Task: estimate the r²SCAN result for an In atom (bonded to 4 O; to 5 O without the defect; 2.06 Å from the defect) at an O vacancy (charge 0; the missing O was bonded to 1 In, 1 Ga and 1 Zn; nearest metals Ga at 1.5 Å, Zn at 1.7 Å, In at 2.1 Å, Ga at 2.8 Å and Ga at 3.3 Å) in reduced-density amorphous InGaZnO4 (ρ = 5.53 g cm⁻³) (remark: such values missed their lab check, which had only other elements; a learned potential made the glass).
Answer: indium-115 quadrupolar coupling C_Q 167 MHz and asymmetry parameter η of the electric field gradient tensor 0.11